Simulation summary

When ScMnRh2 (P4/mmm) is calculated with DFT (r2SCAN) (remark: the magnetic order is undecided), the maximum on-site magnetic moment is 4.01 μ_B, the Js is 0.88 T, the absolute spin polarisation at the Fermi level is 4 % and the lowest energy among non-FM spin configurations, referenced to FM is 1 meV per magnetic atom.